DFT results

Within DFT-HSE06, tetragonal dysprosium arsenate (DyAsO₄) (space group I4₁/amd, #141) is found to have a heat of formation of -2.5 eV per atom.
orthorhombic Ba1 Pd1 S2 (space group Cmcm, #63) was studied in DFT-HSE06, where its heat of formation equals -1.4 eV per atom.